diamond cubic Si in Fd-3m, Ta on Si's site, charge 0, spin 1/2, about D2d symmetry, nucleus: Si with 3 Si at 2.35 Å and 1 Ta at 2.51 Å, 2.51 Å from the atom with the most spin, mean of 4 alike / HSE06 / N↑ − N↓ in the atom's Voronoi cell: 0.023 electrons / PAW-sphere s spin population of the atom: -0.003 electrons / p-projected spin magnetization within the atom's PAW sphere: -0.010 electrons / atomic d spin population ρ_d (PAW sphere): 0.006 electrons